Computed values

near-interface V_O–H defect in the m-HfO₂(001)/a-SiO₂ stack, within monoclinic HfO₂, 0.8 Å away from interface no. 2 / HSE (remark: one site in one model; the passivant doesn't stay bonded at the defect; this method missed its lab check) / isotropic 177Hf hyperfine splitting constant of the atom bearing the most spin density, in the +2 charge state: 362.6 MHz